First-principles data

Task: estimate the r2SCAN-D4//ωB97X-D3(BJ) result for the gas-phase dissociative ionization e⁻ + NbF4(NHtBu) → NbF4 + NHtBu⁺ (rearranged) + 2 e⁻ (remark: not checked against measurements).
Answer: thermochemical threshold Eth(0 K) 8.36 eV

Q: What does PBE0-D3(BJ)//ωB97X-D3(BJ) give for the gas-phase dissociative ionization e⁻ + Zr(NMe2)3 → Zr(NMe2)2 + NMe2⁺ (rearranged) + 2 e⁻ (remark: not checked against measurements; a ground state's spin is unsure)?
A: The thermochemical threshold Eth(0 K) is 9.68 eV.

Task: estimate the CCSD(T)//ωB97X-D3(BJ) result for the gas-phase ion-pair formation e⁻ + InCl(OtBu) → In(OtBu)⁺ + Cl⁻ + e⁻ (remark: not checked against measurements).
Answer: thermochemical threshold Eth(0 K) 6.73 eV

Q: What does r2SCAN-D4//ωB97X-D3(BJ) give for the gas-phase ion-pair formation e⁻ + PdMe2(PMe3) → PdMe2⁻ + PMe3⁺ + e⁻ (remark: not checked against measurements)?
A: The thermochemical threshold Eth(0 K) is 8.38 eV.

Task: estimate the B2GP-PLYP-D3(BJ)//ωB97X-D3(BJ) result for the gas-phase dissociative ionization e⁻ + YCl3(py) → YCl2(py)⁺ (rearranged) + Cl + 2 e⁻ (py: pyridine) (remark: not checked against measurements).
Answer: thermochemical threshold Eth(0 K) 10.87 eV

Q: What does PBE0-D3(BJ)//ωB97X-D3(BJ) give for the gas-phase dissociative electron attachment e⁻ + LaEt2(OH) → LaEt(OH) + C2H5⁻ (remark: not checked against measurements)?
A: The thermochemical threshold Eth(0 K) is 2.82 eV.

Task: estimate the r2SCAN-D4//ωB97X-D3(BJ) result for the gas-phase dissociative electron attachment e⁻ + GaCl2(hmds) → GaCl(hmds) + Cl⁻ (hmds: bis(trimethylsilyl)amido) (remark: not checked against measurements).
Answer: thermochemical threshold Eth(0 K) 0.69 eV

Q: What does CCSD(T)//ωB97X-D3(BJ) give for gas-phase negative ion formation via e⁻ + TaCl5(AsH3) → TaCl4(AsH3) + Cl⁻ (remark: not checked against measurements)?
A: The thermochemical threshold Eth(0 K) is 0.13 eV.

Q: What does PBE0-D3(BJ)//ωB97X-D3(BJ) give for the gas-phase ion-pair formation e⁻ + Hf(OMe)4(py) → Hf(OMe)3(py)⁺ + OCH3⁻ + e⁻ (py: pyridine) (remark: not checked against measurements)?
A: The thermochemical threshold Eth(0 K) is 7.26 eV.

Task: estimate the ωB97M-V//ωB97X-D3(BJ) result for the gas-phase dissociative ionization e⁻ + BCl2(iPr-amd) → BCl(iPr-amd)⁺ + Cl + 2 e⁻ (iPr-amd: N,N'-diisopropylacetamidinato) (remark: not checked against measurements).
Answer: thermochemical threshold Eth(0 K) 9.69 eV

Task: estimate the ωB97M-V//ωB97X-D3(BJ) result for the gas-phase dissociative ionization e⁻ + GaCl2(hfac) → GaCl(hfac) + Cl⁺ + 2 e⁻ (hfac: hexafluoroacetylacetonato) (remark: not checked against measurements).
Answer: thermochemical threshold Eth(0 K) 17.37 eV

Task: estimate the CCSD(T)//ωB97X-D3(BJ) result for the gas-phase ion-pair formation e⁻ + Sn(GeH3)Cl3 → SnCl3⁻ + GeH3⁺ + e⁻ (remark: not checked against measurements).
Answer: thermochemical threshold Eth(0 K) 6.56 eV

Q: What does CCSD(T)//ωB97X-D3(BJ) give for the ionizing electron–SiH(NiPr2) collision in the gas phase that yields the SiH cation, a neutral NiPr2 fragment and 2 free electrons (remark: not checked against measurements)?
A: The thermochemical threshold Eth(0 K) is 11.98 eV.

Task: estimate the PBE0-D3(BJ)//ωB97X-D3(BJ) result for the gas-phase DEA channel WF6(thf) + e⁻ → WF6⁻ + THF (thf: tetrahydrofuran) (remark: not checked against measurements).
Answer: thermochemical threshold Eth(0 K) -2.80 eV

Task: estimate the B2GP-PLYP-D3(BJ)//ωB97X-D3(BJ) result for the gas-phase dissociative electron attachment e⁻ + InCl(NMe3) → In(NMe3)⁻ (as loosely held pieces) + Cl (remark: not checked against measurements; another form is lower in this method).
Answer: thermochemical threshold Eth(0 K) 4.67 eV

Task: estimate the ωB97M-V//ωB97X-D3(BJ) result for the gas-phase ion-pair formation e⁻ + Ni(OH)(hfac) → Ni(hfac)⁺ + OH⁻ + e⁻ (hfac: hexafluoroacetylacetonato) (remark: not checked against measurements).
Answer: thermochemical threshold Eth(0 K) 10.00 eV

Task: estimate the ωB97M-V//ωB97X-D3(BJ) result for the gas-phase dissociative ionization GeCl3(hfac) + e⁻ → GeCl3 + hfac⁺ (rearranged) + 2 e⁻ (hfac: hexafluoroacetylacetonato) (remark: not checked against measurements).
Answer: thermochemical threshold Eth(0 K) 12.94 eV

Task: estimate the ωB97M-V//ωB97X-D3(BJ) result for the gas-phase dissociative ionization e⁻ + AlCl(NMe2)2 → AlCl(NMe2) + NMe2⁺ (rearranged) + 2 e⁻ (remark: not checked against measurements).
Answer: thermochemical threshold Eth(0 K) 9.73 eV

Task: estimate the r2SCAN-D4//ωB97X-D3(BJ) result for the gas-phase dissociative ionization e⁻ + Se(OiPr)2 → Se(OiPr)⁺ + OiPr + 2 e⁻ (remark: not checked against measurements).
Answer: thermochemical threshold Eth(0 K) 10.57 eV

Task: estimate the ωB97M-V//ωB97X-D3(BJ) result for the gas-phase ion-pair formation e⁻ + SiCl(NMe2)2 → SiCl(NMe2)⁻ + NMe2⁺ (rearranged) + e⁻ (remark: not checked against measurements).
Answer: thermochemical threshold Eth(0 K) 7.41 eV

Q: What does ωB97M-V//ωB97X-D3(BJ) give for the gas-phase dissociative electron attachment e⁻ + InCpCl2 → InCpCl⁻ + Cl (remark: not checked against measurements)?
A: The thermochemical threshold Eth(0 K) is 0.61 eV.

Q: What does PBE0-D3(BJ)//ωB97X-D3(BJ) give for the gas-phase dissociative electron attachment e⁻ + Hf(OMe)4(NCMe) → Hf(OMe)3(NCMe)⁻ + OCH3 (NCMe: acetonitrile) (remark: not checked against measurements)?
A: The thermochemical threshold Eth(0 K) is 2.52 eV.

Q: What does PBE0-D3(BJ)//ωB97X-D3(BJ) give for the gas-phase dissociative ionization e⁻ + Ti(C5Me5)H3 → Ti(C5Me5)H2 + H⁺ + 2 e⁻ (remark: not checked against measurements)?
A: The thermochemical threshold Eth(0 K) is 15.96 eV.

Q: What does CCSD(T)//ωB97X-D3(BJ) give for the gas-phase dissociative electron attachment e⁻ + ZnMe(NC4H8) → ZnMe⁻ + NC4H8 (ligand: pyrrolidino) (remark: not checked against measurements)?
A: The thermochemical threshold Eth(0 K) is 2.33 eV.

Q: What does ωB97M-V//ωB97X-D3(BJ) give for the gas-phase ion-pair formation e⁻ + La(NMe2)2(OH) → La(NMe2)(OH)⁺ + NMe2⁻ + e⁻ (remark: not checked against measurements)?
A: The thermochemical threshold Eth(0 K) is 7.57 eV.

Task: estimate the CCSD(T)//ωB97X-D3(BJ) result for the gas-phase dissociative ionization e⁻ + Rh(NH2)(chd) → Rh(NH2) + chd⁺ + 2 e⁻ (chd: 1,3-cyclohexadiene) (remark: not checked against measurements; some of this molecule's thresholds have a large triples correction).
Answer: thermochemical threshold Eth(0 K) 11.57 eV

Task: estimate the PBE0-D3(BJ)//ωB97X-D3(BJ) result for the gas-phase ion-pair formation e⁻ + Si(OMe)3(acac) → Si(OMe)3⁺ + acac⁻ + e⁻ (acac: acetylacetonato) (remark: not checked against measurements).
Answer: thermochemical threshold Eth(0 K) 7.70 eV

Q: What does B2GP-PLYP-D3(BJ)//ωB97X-D3(BJ) give for the gas-phase dissociative ionization e⁻ + BMe2(CH2SiMe3) → BMe(CH2SiMe3)⁺ + CH3 + 2 e⁻ (remark: not checked against measurements)?
A: The thermochemical threshold Eth(0 K) is 9.72 eV.

Q: What does B2GP-PLYP-D3(BJ)//ωB97X-D3(BJ) give for the gas-phase dissociative ionization e⁻ + GaMe3(thf) → GaMe3 + THF⁺ + 2 e⁻ (thf: tetrahydrofuran) (remark: not checked against measurements)?
A: The thermochemical threshold Eth(0 K) is 10.00 eV.

Task: estimate the PBE0-D3(BJ)//ωB97X-D3(BJ) result for gas-phase ion-pair production with cation rearrangement (e⁻ + LaCl2(NiPr2) → LaCl2⁻ + NiPr2⁺ + e⁻) (remark: not checked against measurements).
Answer: thermochemical threshold Eth(0 K) 7.18 eV

Q: What does CCSD(T)//ωB97X-D3(BJ) give for the gas-phase dissociative ionization e⁻ + AlMe2(NEt2) → AlMe2 + NEt2⁺ (rearranged) + 2 e⁻ (remark: not checked against measurements)?
A: The thermochemical threshold Eth(0 K) is 9.24 eV.

Task: estimate the B2GP-PLYP-D3(BJ)//ωB97X-D3(BJ) result for the gas-phase dissociative ionization e⁻ + Hf(OMe)4(py) → Hf(OMe)4⁺ + pyridine + 2 e⁻ (py: pyridine) (remark: not checked against measurements).
Answer: thermochemical threshold Eth(0 K) 9.89 eV